Q: What does DFT-r2SCAN give for TiZrPb2O6 [P4mm] (remark: doubtful: it includes the strain energy of another functional's geometry)?
A: The energy relative to the Pmm2 phase is -9.02 meV atom⁻¹.